{"compound": "an O vacancy with added N near the interface of amorphous HfO2 on amorphous In2O3", "system": "1.0 Å into the amorphous HfO2 from interface 1", "method": "HSE", "remark": "one site in one model", "total spin magnetic moment (q = 0) [μB]": 1, "nearest-neighbor distance of the N atom, to In, charge state 0 [angstrom]": 2.207, "Q(N) from IAO analysis, charge state 0 [e]": -0.73, "largest Hirshfeld-projected spin on any one atom, an N atom, charge state 0 [μB]": 0.68}
{"compound": "AlCo", "space_group": "Pm-3m", "system": "Co lattice sites left vacant at random, 12% of Co sites, equivalent to 6.1 per 100 total lattice sites, no thermal vibrations, isotropic average", "method": "r2SCAN + Kubo-Greenwood on PBEsol geometries", "remark": "not checked against measurements", "residual (zero-temperature) resistivity [μΩ cm]": 77.1, "residual resistivity per unit defect concentration [μΩ cm per % of sites]": 13}